DFT results

tetragonal HfSe (I4₁md, #109), titanium on the hafnium site, substitution level 1/18
functional: PBEsol
substitution energy: 0.07 eV

IrSbS (Pca21), (010) surface, 6.0 Å film
functional: r2SCAN+rVV10
electron affinity χ: 4.58 eV